DFT results

The (11-20) surface plane of Hg$_5$S$_3$Te$_2$ (R3m, No. 160) (4.4 Å thick) was studied in DFT-PBE, where its electron affinity equals 3.97 eV.

Within PBE+D3(BJ), the (100) surface of BaLa2Cl8 (C2/m) (8.4 Å film) is found to have an electron affinity of 3.25 eV.